First-principles data

WReP (F4̄3m, cubic)
functional: rev-vdW-DF2
magnetic moment: 0.00 μB per atom

CsCr₅Se₈ (C2/m, monoclinic)
functional: r2SCAN
remark: the magnetic order is undecided
magnetic moment: 1.07 μB per atom

Li2MgSiS4 (Pmn21)
functional: r2SCAN+rVV10
magnetic moment: 0.00 μB per atom

MgCdBe₂Te₄ (I4̄, tetragonal)
functional: r2SCAN
magnetic moment: 0.00 μB per atom

Nb₂OsB₂ (P4/mbm, tetragonal)
functional: PBE
magnetic moment: 0.00 μB per atom

K₆AsI₃ (P3̄m1, trigonal)
functional: PBE
magnetic moment: 0.00 μB per atom

Cr₂F₇ (P1̄, triclinic)
functional: r2SCAN
remark: the magnetic order is undecided
magnetic moment: 0.00 μB per atom

FeVF8 (C2/m)
functional: r2SCAN+rVV10
magnetic moment: 0.00 μB per atom

NaLaTe₂ (P3̄m1, trigonal)
functional: r2SCAN
magnetic moment: 0.00 μB per atom

α-PdCl2 (Pnnm)
functional: optB86b-vdW
magnetic moment: 0.00 μB per atom

niobium oxide dichloride (P2/c, monoclinic)
functional: r2SCAN
magnetic moment: 0.00 μB per atom

Co₂Mn₃O₈ (R3m, rhombohedral)
functional: r2SCAN+U
magnetic moment: 0.23 μB per atom